| Formula | Case | Method | Remark | Shortest distance from the molecule's Cl to the surface's Cu [Å] | Height of the precursor's Hf above the undisturbed layer's top heavy atom [Å] | Net Bader charge of the adsorbed molecule [e] |
|---|---|---|---|---|---|---|
| clean Cu(111) | HfCl4 adsorbed on a full inhibitor layer of butyl(dimethylamino)dimethylsilane (bound by SiMe2(nBu)(NMe2) → SiC8H20N* + ½ H2; 1.3 per nm²), 1.48 nm² of surface per supercell | r²SCAN+rVV10 | it binds more strongly between the inhibitors | 3.29 | 0.8 | -0.04 |